DFT results

Calculations on the gas-phase reaction SiF3(StBu) → SiF3 + StBu with PBE0-D3(BJ) yield a Si-S distance to the leaving ligand in the reactant of 2.079 Å, a total Wiberg-Mayer bond order to the leaving ligand of 1.03, a relaxed force constant of the bond that breaks of 290 N/m, a Bader charge on the leaving ligand in the reactant of -0.64 e and an electronic dissociation energy to unrelaxed fragments of 397 kJ/mol. With PBE0-D3(BJ), we obtain for the gas-phase reaction Si(NMe2)3(SH) → Si(NMe2)3 + SH a Si-S distance to the leaving ligand in the reactant of 2.162 Å, a total Wiberg-Mayer bond order to the leaving ligand of 0.86, a relaxed force constant of the bond that breaks of 206 N/m, a Bader charge on the leaving ligand in the reactant of -0.73 e and an electronic dissociation energy to unrelaxed fragments of 405 kJ/mol. With PBE0-D3(BJ), we obtain for the gas-phase reaction SiCl2(SMe2) → SiCl2 + Me2S a Si-S distance to the leaving ligand in the reactant of 2.447 Å, a total Wiberg-Mayer bond order to the leaving ligand of 0.59, a relaxed force constant of the bond that breaks of 55 N/m, a Bader charge on the leaving ligand in the reactant of 0.12 e and an electronic dissociation energy to unrelaxed fragments of 100 kJ/mol.